First-principles data

ordered CoGe0.25Si0.75 (#146) / PET-OMAD-S (machine-learned potential) / V/N 10.9 A^3/atom